Simulation summary

formula & space group & case & theory & atomic volume [A^3/atom] \\
\hline
MgCdZrGeO6 & R3 & - & r²SCAN & 11 \\
GeSiO$_{4}$ & C2 & biaxially strained by +1.5% in the (001) plane & PET-OMat-S (machine-learned potential) & 17 \\